With SevenNet-l3i5 (machine-learned potential), we obtain for SrPbTi2O6 in No. 123 a ΔH_f of -2.72 eV/atom.

Experiment gives AlCu (C2/m) a formation enthalpy of -9.8 kcal/mol (298 K). Calculations on AlCu in No. 166 with PBE yield a ΔH_f of -0.12 eV/atom.

Calculations on V4InC3 in No. 194 (biaxial ε_∥ = +1.5%, (0001) plane) with PBE yield a cell volume per atom of 11.3 Å3/atom.

Calculations on HfGe2SiO8 in No. 12 (with the lattice vectors of HfTi2SiO8) with r²SCAN yield a mean nearest-neighbour distance of 1.872 Å and a Ge-site bond length averaged over the 6 nearest neighbours of 1.942 Å.

Calculations on YSc4In2N7 in R3m with AM05 yield a theoretical E_g^dir of 1.301 eV.

Calculations on MgCdZn2O4 in No. 38 (uniaxial strain ∥ [010]: +0.8%) with PBEsol yield a longest Cd bond length in the first coordination shell of 2.224 Å and a mean ε_trans of -0.235 %.

With PBEsol, we obtain for Cs2ZrWCl6 in No. 164 a ΔH_f of -1.41 eV/atom.

Calculations on In2YAlN4 in No. 8 with PBE yield an Y-site bond length averaged over the 4 nearest neighbours of 2.241 Å.

With PBEsol, we obtain for Cs2SnF6 in No. 164 a G_H of 13.21 GPa, an aggregate Young's modulus Y (VRH) of 34.04 GPa, an elastic modulus C11 of 49.68 GPa, an elastic modulus C12 of 20.94 GPa and an elastic modulus C13 of 17.24 GPa.

With EAM (force field), we obtain for Co5Ag2Cu in No. 156 a bulk modulus B of 145 GPa.

With LDA, we obtain for Y2InN3 in P-3m1 (-2% uniaxial strain along [0001]) a strain energy E_s of 4.995 meV/atom and a longitudinal stress in uniaxial tension (+) or compression (−) of -5.771 GPa.

Calculations on MgCd3ZnTe5 in No. 8 with r²SCAN yield a harmonic average of the effective mass of holes over crystal directions of 0.265 m0.